Computed values

Q: What does LDA+U give for CaF2 (Fm-3m)?
A: The bulk modulus is 102 GPa.
In experiments on it, the bulk modulus is 84.1 GPa (single crystal, 298 K, from single-crystal elastic constants).

Task: estimate the LDA result for SnNa4O3 (Cc).
Answer: formation energy from the elements -1.52 eV per atom